Calculated properties

HISS predicts that the (100) surface of TaNb6 (I4/mmm) (4.9 Å film) (remark: doubtful: it includes the strain energy of another functional's geometry) has a γ_surf of 2.5 J/m².
HSE06 predicts that the (110) surface of Ca2YZn3 (P4/mmm, tetragonal) (7.6 Å film) (remark: doubtful: it includes the strain energy of another functional's geometry) has a γ_surf of 0.9 J/m².
vdW-DF-cx gives the (001) surface of Nb3MoRu (Cmcm, orthorhombic) (9.0 Å film) (remark: doubtful: it includes the strain energy of another functional's geometry) a γ_surf of 3.0 J/m².
PBEsol predicts that the (11-20) surface of KBaSb (P63/mmc, hexagonal) (6.0 Å film) has a γ_surf of 0.4 J/m².
PBEsol predicts that the (100) surface of Pd4Au3Sn (I4/mmm) (4.2 Å film) has a γ_surf of 1.4 J/m².
r2SCAN+D3(BJ)-ATM+SOC gives the (111) surface of Mg8SiSn3 (Pm-3m, cubic) (11.5 Å film) a γ_surf of 0.6 J/m².
r2SCAN+SOC gives the (100) surface of LaAgCu (C2/m, monoclinic) (8.1 Å film) (remark: doubtful: it includes the strain energy of another functional's geometry) a γ_surf of 1.2 J/m².
HISS gives the (110) surface of Sc2NiGa (P4/mmm, tetragonal) (6.8 Å film) (remark: doubtful: it includes the strain energy of another functional's geometry) a γ_surf of 1.4 J/m².
HSE06 gives the (010) surface of Ga3AlN2As2 (Cm, monoclinic) (3.5 Å film) (remark: doubtful: it includes the strain energy of another functional's geometry) a γ_surf of 0.0 J/m².
r2SCAN gives the (110) surface of AgZn4 (I4/m) (8.7 Å film) a γ_surf of 1.1 J/m².
N12 gives the (110) surface of SrGeF6 (Fm-3m) (8.9 Å film) (remark: doubtful: it includes the strain energy of another functional's geometry) a γ_surf of 0.5 J/m².
r2SCAN gives the (010) surface of SrMg2O3 (Immm, orthorhombic) (6.2 Å film) a γ_surf of 1.1 J/m².
rev-vdW-DF2 gives the (0001) surface of Nb4Rh (R-3m) (13.8 Å film) (remark: doubtful: it includes the strain energy of another functional's geometry) a γ_surf of 3.3 J/m².
r2SCAN predicts that the (010) surface of RbTlCdSe2 (C2/m, monoclinic) (4.4 Å film) (remark: doubtful: it includes the strain energy of another functional's geometry) has a γ_surf of 0.3 J/m².
vdW-DF gives the (010) surface of MgCd2SSe2 (Imm2) (12.6 Å film) (remark: doubtful: it includes the strain energy of another functional's geometry) a γ_surf of 0.4 J/m².
PET-OMat-S (machine-learned potential) predicts that the (11-20) surface of V4GeSiN2 (P-6m2, hexagonal) (5.9 Å film) has a γ_surf of 1.9 J/m².